{"compound": "Sn2Si3Se6", "space_group": "C2", "method": "PBEsol", "density of states within about 0.4 eV of the Fermi energy [states/eV per atom]": 0.310}
{"compound": "hafnium molybdenum selenide (HfMo4Se10)", "space_group": "P-3m1, No. 164", "method": "r2SCAN", "density of states within about 0.4 eV of the Fermi energy [states/eV per atom]": 0.540}
{"compound": "Hf6TaNbAl4", "space_group": "C2/m", "method": "HSEsol", "density of states within about 0.4 eV of the Fermi energy [states/eV per atom]": 0.624, "Hf3NbAl2–Hf3TaAl2 mixing energy (P-3m1 endmembers as reference) [meV/atom]": -0.113}
{"compound": "barium silver oxide (BaAgO2)", "space_group": "P4/mmm, No. 123", "method": "HSE06", "density of states within about 0.4 eV of the Fermi energy [states/eV per atom]": 0.133}
{"compound": "Al3InN2PAs", "space_group": "Pmm2, No. 25", "method": "HSE06", "density of states within about 0.4 eV of the Fermi energy [states/eV per atom]": 0.073, "maximum zone-centre phonon frequency ω_max of the modelled cell [1/cm]": 594.2, "In4N2PAs–Al4N2PAs mixing energy (Pmm2 endmembers as reference) [meV/atom]": -2.204}
{"compound": "ZrCuAl", "space_group": "P-6m2", "method": "rev-vdW-DF2", "density of states within about 0.4 eV of the Fermi energy [states/eV per atom]": 0.684}
{"compound": "Ge3P4", "space_group": "Fd-3m", "method": "mTASK", "density of states within about 0.4 eV of the Fermi energy [states/eV per atom]": 0.391}
{"compound": "In2Ga3P3Te3", "space_group": "Pmm2", "method": "SCAN+rVV10", "density of states within about 0.4 eV of the Fermi energy [states/eV per atom]": 0.067}